First-principles data

When gaseous Hf(vinyl)Cl3⁺ (doublet, cation of: trichloro(vinyl)hafnium) is calculated with ωB97X-D3(BJ), the Hirshfeld charge on Hf is 0.78 e, the Hirshfeld partial charge on the CH=CH2 group is 0.46 e, the Hirshfeld partial charge on each chlorine atom is -0.08 e, the Hirshfeld spin density on Hf is 0.09, the Hirshfeld spin population on the ethenyl ligand is 0.88 and the Hirshfeld spin population per Cl atom is 0.01. When Si diffusion via vacancies in tetragonal titanium trialuminide (I4/mmm) (substitutional on the Al site, paired with V_Al) is calculated with PBEsol on r²SCAN geometries (remark: not checked against measurements), the vacancy–solute binding energy, positive for attraction is 0.08 eV. We ran HSE on an Al atom (bonded to 5 O at 1.82 to 1.87 Å; 4.0 Å into the amorphous Al2O3 from the interface) in a stack of Al₂O₃ on In₀.₅Ga₀.₅As(001) with cation termination (remark: one small model of the interface; the alloy is an ordered stand-in) and found that its q_Al (IAO, ground state) is 1.33 e. When a t-ZrO₂ (100) slab in vacuum (P42/nmc, 8 cation layers) (indices for (a, b, c) = (3.6, 3.6, 5.2) Å, 2 H₂O(ads) per 37 Å² on each side) is calculated with r²SCAN+rVV10 (remark: not checked against measurements), the surface stress along the 5.20 Å cell edge (tensile positive) is -0.90 N/m, the surface stress ⊥ 5.20 Å cell edge (+ tensile, − compressive) is 3.07 N/m and the magnitude of the surface shear stress along the 5.20 Å cell edge is 0.55 N/m. We ran r²SCAN on interstitial O in amorphous In2O3 (at a site where it rests at charge 0 as a peroxide ion, with O bonded to In at 2.13 Å, In at 2.21 Å, and O bonded to In at 2.18 Å, In at 2.28 Å) (remark: a learned potential made the glass; not checked against measurements, and a related check on crystals missed; the RPA puts such levels lower in energy; one site in one model) and found that its (0/2-) charge transition level below the CBM is 0.20 eV. We ran CCSD(T)//ωB97X-D3(BJ) on the gas-phase dissociative ionization e⁻ + HNEt2 → CH3CHNHCH2CH3 + H⁺ + 2 e⁻ (parent molecule: diethylamine) and found that its thermodynamic energy threshold E_thr at 0 K is 17.50 eV. When a free-standing 0.73 nm thick (111) film of Mo (Im-3m) (8 atomic layers, with 5.8 N atoms/nm² adsorbed in an ordered layer on the top face) is calculated with r²SCAN, the N height above the topmost atom of the film is 0.24 angstrom and the closest contact distance from adsorbed nitrogen to any molybdenum atom is 1.94 angstrom. When the etch step (*Ge)2(*GeH)GeH + HCl(g) → (*Ge)(*GeH)GeHCl + *GeH (HCl breaking the Ge-Ge back bond) on hydrogen-passivated Ge(100)-2×1 surface with one hydrogen atom on each dimer atom (simulation cell of 1.28 nm²) is calculated with r²SCAN+rVV10, the transition-state shift in the cell's outward dipole moment, referenced to the surface before the step is -0.22 e Å, the Hirshfeld (stockholder) charge of the reacting chlorine atom in the activated complex is -0.27 e, the Hirshfeld (stockholder) charge of the reacting hydrogen atom in the activated complex is -0.04 e and the out-of-plane dipole change per cell with the reaction products still adsorbed (relative to the surface before reaction, positive outwards) is -0.21 e Å. We ran HSE06 on r²SCAN+rVV10 geometries on wurtzite Al0.75Sc0.25N with La on 8.33% of the cation sites ((0001) film at +3% biaxial strain, one quasi-random Al32Sc12La4N48 cell) (remark: this method missed its lab check) and found that its theoretical E_gap (counting any defect levels) is 3.58 eV. We ran r²SCAN on an H atom (neighbours In at 1.91 Å (which has 5 O), In at 2.23 Å (5 O), In at 2.27 Å (5 O); nearest O at 2.57 and 2.59 Å) at an O vacancy holding one H (charge -1; as H on metal; the missing O was bonded to 3 In and 1 Zn; nearest metals In at 2.2 Å, In at 2.2 Å, Zn at 2.3 Å, In at 2.3 Å and Ga at 3.2 Å) in amorphous In-Ga-Zn oxide (In:Ga:Zn = 4:2:3) (remark: such values missed their lab check, which had only other elements; a learned potential made the glass; it may ionize in a larger cell; metals trap two of the electrons, and in HSE06 such forms are almost never as stable as charge +1) and found that its quadrupolar coupling C_Q(²H) is 0.026 MHz and its EFG tensor asymmetry is 0.28. We ran scalar-relativistic r²SCAN on an isolated pair of neutral Zr and I atoms (lowest electronic state found, the interaction energy over the bare nuclei's repulsion) (remark: not checked against measurements; r2SCAN's free Zr atom has a configuration that isn't the lowest in CCSD(T)) and found that its interatomic screening function at 1.8 Å separation is 0.000611, its interatomic screening function at 2 Å separation is 0.000161, its interatomic screening function at 2.2 Å separation is -9.25e-05 and its interatomic screening function at 2.4 Å separation is -0.000230. When the reaction H* + H* → H2(g) (recombinative desorption) with one atom from each of two neighbouring top atoms that aren't dimerised (SiH-H and SiH-H) on H/Si(001)-(2×1) with ε∥ = +3.0% (A = 2.51 nm² per surface cell) is calculated with transition-state theory on r²SCAN+rVV10 (remark: this method missed its lab check on barriers; a lower path may exist), the log k (base 10, s⁻¹), 400 °C is -4.5, the log k (base 10, s⁻¹), 600 °C is 0.1, the log k (base 10, s⁻¹), 800 °C is 3.0 and the log k (base 10, s⁻¹), 1000 °C is 5.0. When the gas-phase reaction Rh(Me-amd)3 + H2 → RhH(Me-amd)2 + HMe-amd (Me-amd: N,N'-dimethylacetamidinato) is calculated with ωB97M(2)//PBE0-D3(BJ) (remark: not checked against measurements; oxidative addition wasn't searched), the one-step enthalpic barrier at 298 K, measured from the isolated reactants is 93.3 kJ mol⁻¹. When Br_Se point defect in suspended monolayer 2H-MoSe₂ is calculated with r²SCAN+rVV10 (remark: a lower bound, as the guest's own compounds aren't counted; not checked against measurements), the formation energy of the neutral defect (Mo-rich, Br from solid Br) is 0.37 eV and the formation energy of the neutral defect (Se-rich, Br from solid Br) is 1.39 eV. When the gas-phase ligand exchange Si(CH3)4 + AlH3 → SiH(CH3)3 + AlH2(CH3) is calculated with transition-state theory with Eckart tunneling on PW6B95-D3(BJ)//ωB97X-D3(BJ) (remark: not checked against measurements), the decadic logarithm of the reaction rate constant in cm³ per molecule per second at 100 °C in the high-pressure limit is -25.2, the decadic logarithm of the reaction rate constant in cm³ per molecule per second at 200 °C in the high-pressure limit is -22.7, the decadic logarithm of the reaction rate constant in cm³ per molecule per second at 300 °C in the high-pressure limit is -21.1 and the decadic logarithm of the reaction rate constant in cm³ per molecule per second at 400 °C in the high-pressure limit is -20.0. We ran rev-vdW-DF2 on the CH₂C(C)O/Ru(0001) adsorption system and found that its shortest adsorbate-to-substrate C–Ru bond distance is 1.99 angstrom, its shortest adsorbate-to-substrate O–Ru bond distance is 2.10 angstrom, its largest C-C bond length inside the adsorbate is 1.47 angstrom, its C–H bond length in the adsorbate is 1.09 angstrom and its C–O bond length in the adsorbate is 1.34 angstrom. We ran r²SCAN on Y-doped zinc-blende Zn₀.₆₇Mg₀.₃₃O (8.33% of cation sites) with 4.17% compensating cation vacancies (0 GPa, Zn₂₆Mg₁₆Y₄O₄₈ quasirandom supercell, single configuration) (remark: not checked against measurements) and found that its energy referenced to the wurtzite polymorph is 29.0 meV per formula unit. When cyclo[CCH2CH2CHCHCH2CH2CH] adsorbed on Ir(111) precovered with 5.0 O per nm² (in-plane cell area 1.61 nm²) is calculated with rev-vdW-DF2, the adsorbate net charge from Bader charge analysis is -0.09 e, the Δφ on adsorption is -0.91 eV and the harmonic ν_max of the adsorbate is 3004 1/cm. We ran transition-state theory on optB88-vdW//r²SCAN+rVV10 on the reaction Ru(tmm)(CO)3 → Ru(tmm)(CO)2* + CO (Ru(tmm)(CO)3 = tricarbonyl(trimethylenemethane)ruthenium) at a full inhibitor layer of butyltrihydroxysilane (bound by Si(nBu)(OH)3 + H* → SiC4H11O2* + H2O; 2.8 per nm²), less one molecule per cell, on amorphous SiO₂ film surface with an areal OH density of 4.1/nm² (surface cell area 1.45 nm², p = 10 Pa) (remark: not checked against measurements; one patch of a glass that a learned potential made; the slab has a lower form; with estimated vibrations) and found that its log10 of the rate constant from the adsorbed state in s⁻¹ at 250 °C is -4.1. When the point defect Nᵢ in zincblende GeSi (ordered approximant, net defect charge -1 e) is calculated with GGA-PBEsol (remark: from a small supercell, whose images affect the defect strongly), the minimum principal value of the onsite force-constant tensor Φ_ii of the nitrogen atom is 1.9 eV/Å², the intermediate principal value of the onsite force-constant tensor Φ_ii of the nitrogen atom is 11.4 eV/Å² and the largest eigenvalue of the on-site force-constant matrix of N is 37.4 eV/Å². We ran detailed balance with unit sticking on RPBE//rev-vdW-DF2 on NH₃ on Al/Ir-terminated IrAl(110) (remark: the same calculation in rev-vdW-DF2 missed its lab check on binding energies) and found that its log10 k_des(200 °C) in s⁻¹ is 11.4, its log10 k_des(300 °C) in s⁻¹ is 12.0 and its log10 k_des(400 °C) in s⁻¹ is 12.4. We ran LC-ωPBE-D3(BJ)/SMD//B3LYP-D4 on aqueous Ge-O scission with H₂O₂ as the etching species (no O-O cleavage, Ge(OH)₃-OGe(OH)₃ cluster for GeO₂) (associative attack at 1 molar etchant, with 3 more water molecules included explicitly) (remark: this method missed its lab check; in ωB97M-V/SMD it lies below a neighboring minimum, so is no barrier from that side) and found that its ΔG at 25 °C from the separated reactants to the first transition state (Ge–O bond formation with hydrogen transfer) is 46.0 kJ mol⁻¹ and its TS2 free energy referenced to the free reactants (H-transfer step, T = 25 °C) is 50.2 kJ mol⁻¹. When O-vacancy defect near the interface of an amorphous Al₂O₃ film on amorphous In₃GaZn₂O₈ (6.6 Å into the amorphous In3GaZn2O8 from interface 2, total charge 0, reaction: the O vacancy + H2 → 2 H on its cations) is calculated with r²SCAN (remark: one path at one site in one model; the H2 is bound to the site; an end point may not be fully relaxed; not checked against measurements), the relative energy of the final state (zero: separated neutral site and H₂ gas molecule) is 0.62 eV. When the gas-phase dissociative electron attachment e⁻ + InMe2(SMe) → InMe(SMe) + CH3⁻ is calculated with ωB97M-V//ωB97X-D3(BJ) (remark: not checked against measurements), the thermodynamic energy threshold E_thr at 0 K is 2.65 eV.